[LAK on r²SCAN geometries] amorphous In-Ga-Zn-O (In:Ga:Zn = 2:1:3), O atom (bonded to 1 In, 1 Ga and 1 Zn; 3.88 Å from the defect) at an O vacancy holding one H (charge +1; as H on metal; the missing O was bonded to 1 In and 2 Zn; nearest metals Zn at 1.8 Å, In at 2.0 Å, Zn at 2.6 Å, Zn at 3.4 Å and Zn at 3.4 Å) (remark: such values missed their lab check; a learned potential made the glass): C_Q(¹⁷O) = 4.64 MHz
[PBE0-D3(BJ)/SMD//B3LYP-D4] the aqueous cleavage of the Si-N bond of Si(OH)3-N(SiH3)2 (a cluster model of silicon nitride) by acetic acid, 3 further explicit waters, etchant at 1 mol/L, associative path (remark: this method missed its lab check): free energy of the pre-reaction complex with respect to the isolated reactants at 25 °C = 9.6 kJ/mol, ΔG_TS1 relative to the sum of the isolated reactants (Si–O bond making, T = 25 °C) = 76.2 kJ/mol, free energy ΔG of the reaction intermediate referenced to infinitely separated reactants (adduct, 25 °C) = 50.5 kJ/mol, ΔG‡(TS2) with respect to the separated reactants for Si–N bond scission at 25 °C = 54.6 kJ/mol, ΔGPC relative to isolated reactants (T = 25 °C) = 4.7 kJ/mol
[DD-PBE0 on HSE06 geometries] wurtzite GaN (P6_3mc, no. 186), Sn_Ga-V_Ga pair, charge state 0, S = 1, approximately Cs symmetry: sum of Ga atomic spin populations = -0.02 electrons, sum of N atomic spin populations = 2.02 electrons, sum of Sn atomic spin populations = 0.00 electrons
[r²SCAN] H interstitial in amorphous In-W-O (In:W = 5:1), -1 charge, hydroxyl H on an O linked to In at 2.14, 2.18, 2.36 Å, next O at 1.96 Å from H (remark: a learned potential made the glass; this method's wavenumbers just missed their lab check): harmonic ν(O-H) = 3512 cm-1, O–H distance = 0.977 Å, Bader atomic charge of H = 0.61 e
[r²SCAN+rVV10] initially clean hexagonal La2O3(0001) slab in which 7.5 O nm⁻² have each been replaced by 2 Cl, cell area 1.20 nm² (remark: a rebuilt layer, which a real surface needn't reach; from a provisional projection): ⟨ICOHP⟩ of intact La–O back bonds, before modification, surface La sites taking up 2 added Cl = -3.64 eV, post-modification mean ICOHP of surviving back bonds to O at surface La bonded to 2 added Cl = -4.14 eV
[RPBE ΔSCF on r²SCAN+rVV10 geometries] W(110), with half a layer of O in threefold hollows (2×1), surface W atom (bonded to 2 O and 10 W, and to Cl of the adsorbate; 1.1 Å below the adsorbate-free surface's top heavy atom) beside the adsorbed product of the step MoO2Cl2 → MoO2Cl* + Cl*, coverage 0.88 per nm² (remark: its lab check passed, but had no case like this; the product may have lower forms): W 4f7/2 BE (vs. EF, one-point calibration to experiment) = 31.83 eV, tungsten 4f7/2 core-electron binding energy shift (ΔCEBE) from the same level in the substrate = 0.44 eV
[PBEsol on HSE06 geometries] β-Ga2O3, W_Ga center, charge +1, spin 1, on the Ga site with 6 O at a mean 2.00 Å, about C1 symmetry, nucleus: Ga with 4 O at 1.82 to 1.86 Å, 3.41 Å from the atom with the most spin: e²qQ/h for ⁶⁹Ga = -22.4 MHz, net unpaired spin inside the atomic Voronoi polyhedron = 0.011 electrons
[LAK on r²SCAN geometries] amorphous Ga-Zn oxide (Ga:Zn = 2:1), Ga atom (neighbours O at 1.84, 1.84, 1.90 and 2.00 Å; nearest metal Zn at 2.80 Å; 2.71 Å from the defect) at an O vacancy (charge +1; the missing O was bonded to 2 Ga and 1 Zn; nearest metals Ga at 1.9 Å, Zn at 2.2 Å, Ga at 2.7 Å, Ga at 3.1 Å and Ga at 3.3 Å) (remark: not checked against measurements; a learned potential made the glass; the isotropic part lacks core polarization; this form is never the stable one in HSE06): Ga-69 isotropic HFCC = 37.1 MHz, smallest-magnitude principal component of the ⁶⁹Ga HFC tensor = 36.6 MHz, principal ⁶⁹Ga HFCC (middle in magnitude) = 37.3 MHz, ⁶⁹Ga HFC tensor principal value of greatest magnitude = 37.5 MHz
[r²SCAN-D4//ωB97X-D3(BJ)] the product complex of the gas-phase ligand exchange WCl5 + Ga(CH3)3 → W(CH3)Cl4 + Ga(CH3)2Cl, doublet (remark: not checked against measurements; strong spin-orbit coupling is left out): relative enthalpy at 298 K (vs. separated reactants) = -124.1 kJ/mol
[rev-vdW-DF2] Pt(C2H4)F5* dissociation into PtF5* and C2H4* on Pt(111) (remark: this method missed its lab check): barrier height from the adsorbed reactant to the transition state = 1.42 eV
[r²SCAN+rVV10] T-phase (P42/nmc) HfO2 (101) film with 6 layers of metal ions and vacuum on both sides, indexed on a 3.6 × 3.6 × 5.2 Å cell, with 2 H2O taken up on each face, doped with 1 Si for Hf per 45 Å² cell, dopants in the middle layers (remark: not checked against measurements; sensitive to the arrangement of H; its sign can depend on which middle layer the dopants took): change in the vacuum-level step ΔE_vac due to doping (high-E_vac minus low-E_vac surface, labeled before doping) = -0.16 eV
[r²SCAN] Mo (Im-3m, no. 229), Ti on one Mo site paired with F displaced from the center of a second, vacant Mo site, cell with 108 lattice sites, actual separation 2.07 Å, nominal site separation 2.73 Å, 1 bridging host atom, F 3-fold coordinated to Mo: relaxation volume change ΔV_rel on pairing = 0.3 Å³, maximum displacement d_max of the host atoms = 0.10 Å, q_Bader(Ti) = 1.26 e, d_min(Ti-Mo) = 2.73 Å, off-centre shift of titanium relative to its lattice site = 0.05 Å, q_Bader(F) = -0.80 e
[RPBE//rev-vdW-DF2] HBr(ad) + O(ad) → OH(ad) + Br(ad) on tetragonal MoSi2(110) with Mo/Si termination (remark: not checked against measurements): reaction energy relative to isolated adsorbed species, without coadsorbate interactions = -0.91 eV
[HSE] alpha-Al2O3, Cd_Al center, charge +1, spin 1, about C3 symmetry, nucleus: Al with 6 O at 1.84 to 2.01 Å, 2.01 Å from the atom with the most spin: quadrupole coupling constant CQ(²⁷Al) = 4.78 MHz, η_EFG = 0.00, net unpaired spin inside the atomic Voronoi polyhedron = -0.007 electrons, s contribution to the site's PAW-sphere spin magnetisation = -0.001 electrons, PAW-sphere p spin population of the atom = -0.003 electrons, atomic d spin population ρd (PAW sphere) = -0.002 electrons
[optB86b-vdW on r²SCAN geometries] Pd2Si (P-62m), Mn on Pd's site, the lowest of the inequivalent sites, rich limits set by the pure elements or spontaneous vacancies, ignoring other compounds (remark: not checked against measurements): defect formation energy of dissolved Mn, Pd-rich chemical potentials, bulk Mn reference = 1.00 eV, defect formation energy of dissolved Mn, Si-rich chemical potentials, bulk Mn reference = -0.01 eV
[PBEsol on HSE06 geometries] cubic diamond (C), Be_C-Mg_C pair, +1 charge state, S = 1/2, symmetry close to Cs: sum of Be atomic spin populations = 0.00 electrons, sum of C atomic spin populations = 0.95 electrons, sum of Mg atomic spin populations = 0.05 electrons